Crystal	Space group	Theory	Result
In$_{2}$HgTe$_{2}$	P2$_{1}$/m, #11	r²SCAN+rVV10	unscreened plasma energy of free electrons 4.34 eV; least unscreened plasma energy over polarisations 4.05 eV; lowest plasmon 13.06 eV; sunlight absorbed by an opaque piece 48 %; daylight through a 10 nm film 23 %; width of hyperbolic range 0.00 eV
AlGa$_{2}$Sc$_{2}$	Fdd2, #43	r²SCAN	unscreened plasma energy of free electrons 3.27 eV; least unscreened plasma energy over polarisations 2.38 eV; lowest plasmon 14.49 eV; plasmonic quality −ε1/ε2 at 633 nm 0.29; sunlight absorbed by an opaque piece 41 %; daylight through a 10 nm film 31 %
La2Pd9In	Cmmm	r²SCAN	unscreened plasma energy of free electrons 3.64 eV; least unscreened plasma energy over polarisations 3.21 eV; lowest plasmon 9.35 eV; plasmonic quality −ε1/ε2 at 633 nm 0.21; sunlight absorbed by an opaque piece 40 %; daylight through a 10 nm film 23 %
Au$_{6}$Pd$_{2}$Sc	C2/m, #12	r²SCAN	unscreened plasma energy of free electrons 5.26 eV; least unscreened plasma energy over polarisations 4.59 eV; plasmonic quality −ε1/ε2 at 633 nm 0.16; sunlight absorbed by an opaque piece 38 %; daylight through a 10 nm film 25 %; width of hyperbolic range 0.00 eV
Sc2MgIr	P4/mmm	r²SCAN	unscreened plasma energy of free electrons 3.88 eV; least unscreened plasma energy over polarisations 2.78 eV; lowest plasmon 11.80 eV; plasmonic quality −ε1/ε2 at 633 nm 0.16; sunlight absorbed by an opaque piece 44 %; daylight through a 10 nm film 33 %
InZn$_{3}$Hf$_{2}$	Fmmm, #69	r²SCAN	unscreened plasma energy of free electrons 3.52 eV; least unscreened plasma energy over polarisations 3.36 eV; lowest plasmon 14.88 eV; sunlight absorbed by an opaque piece 48 %; daylight through a 10 nm film 28 %; width of hyperbolic range 0.00 eV
PdCuZn	I4mm	r²SCAN	unscreened plasma energy of free electrons 7.16 eV; least unscreened plasma energy over polarisations 6.78 eV; lowest plasmon 11.98 eV; plasmonic quality −ε1/ε2 at 633 nm 0.87; sunlight absorbed by an opaque piece 27 %; daylight through a 10 nm film 35 %
Pd8Al2Ge	Immm	r²SCAN	unscreened plasma energy of free electrons 4.67 eV; least unscreened plasma energy over polarisations 4.24 eV; plasmonic quality −ε1/ε2 at 633 nm 0.38; sunlight absorbed by an opaque piece 35 %; daylight through a 10 nm film 24 %; width of hyperbolic range 0.00 eV
CaSn5	Immm	r²SCAN	unscreened plasma energy of free electrons 6.26 eV; least unscreened plasma energy over polarisations 4.50 eV; lowest plasmon 13.15 eV; plasmonic quality −ε1/ε2 at 633 nm 1.2; sunlight absorbed by an opaque piece 22 %; daylight through a 10 nm film 19 %
AuCuBa$_{2}$N	P4/mmm, #123	r²SCAN+rVV10	unscreened plasma energy of free electrons 3.89 eV; least unscreened plasma energy over polarisations 3.52 eV; lowest plasmon 2.68 eV; width of clear window above plasmon 0.00 eV; plasmonic quality −ε1/ε2 at 633 nm 0.24; sunlight absorbed by an opaque piece 56 %
Pd6Si	Cmcm	r²SCAN	unscreened plasma energy of free electrons 3.54 eV; least unscreened plasma energy over polarisations 3.11 eV; plasmonic quality −ε1/ε2 at 633 nm 0.37; sunlight absorbed by an opaque piece 37 %; daylight through a 10 nm film 24 %; width of hyperbolic range 0.00 eV
CaMg2Au4	I4/mmm	r²SCAN	unscreened plasma energy of free electrons 5.54 eV; least unscreened plasma energy over polarisations 5.29 eV; lowest plasmon 8.42 eV; plasmonic quality −ε1/ε2 at 633 nm 0.21; sunlight absorbed by an opaque piece 32 %; daylight through a 10 nm film 21 %
Ti$_{3}$AgSe$_{6}$	R-3, #148	r²SCAN	unscreened plasma energy of free electrons 2.23 eV; least unscreened plasma energy over polarisations 0.97 eV; lowest plasmon 6.51 eV; sunlight absorbed by an opaque piece 63 %; daylight through a 10 nm film 53 %; width of hyperbolic range 0.00 eV
PtCaSi	Pnma, #62	r²SCAN	unscreened plasma energy of free electrons 4.22 eV; least unscreened plasma energy over polarisations 3.47 eV; lowest plasmon 15.54 eV; plasmonic quality −ε1/ε2 at 633 nm 0.55; sunlight absorbed by an opaque piece 42 %; daylight through a 10 nm film 45 %
AlZn$_{2}$CuIr$_{2}$Zr$_{3}$	Amm2, #38	r²SCAN	unscreened plasma energy of free electrons 3.50 eV; least unscreened plasma energy over polarisations 2.14 eV; lowest plasmon 15.42 eV; sunlight absorbed by an opaque piece 40 %; daylight through a 10 nm film 19 %; width of hyperbolic range 0.00 eV
InPtMg	P-62m, #189	r²SCAN	unscreened plasma energy of free electrons 5.72 eV; least unscreened plasma energy over polarisations 4.86 eV; lowest plasmon 12.42 eV; plasmonic quality −ε1/ε2 at 633 nm 1.0; sunlight absorbed by an opaque piece 27 %; daylight through a 10 nm film 26 %